crystal & system & functional & remark & log₁₀ of the forward rate constant k$_{f}$ (s⁻¹) at 200 °C & log₁₀ of the forward rate constant k$_{f}$ (s⁻¹) at 300 °C & log₁₀ of the forward rate constant k$_{f}$ (s⁻¹) at 400 °C & common logarithm of the rate constant of the back reaction in s⁻¹ per site, at 300 °C and unit coverages \\
\hline
splitting of surface-bound H$_{2}$O$_{2}$ into 2 surface-bound OH fragments on the (110) face of molybdenum already carrying 12.5 CO per square nanometer & periodic surface cell of 1.12 square nanometres & harmonic transition-state theory on r²SCAN+rVV10//rev-vdW-DF2 & the same calculation in rev-vdW-DF2 missed its lab check on clean surfaces' barriers; no saddle was found on the path & 13.0 & 13.0 & 13.1 & -34.0 \\